adsorbate-free Ru (0001) facet, C atom (in CO; bonded to O, and to Ru of the surface) of the adsorbed product of the step Ni(CO)4 → Ni(CO)3* + CO*, coverage 0.99 per nm² by RPBE ΔSCF on r2SCAN+rVV10 geometries (remark: not checked against measurements; the product may have lower forms) -> XPS chemical shift of C 1s vs. C bonded to O and Ni in the free Ni(CO)4 molecule, corrected by adding the adsorbate-free surface's work function -3.38 eV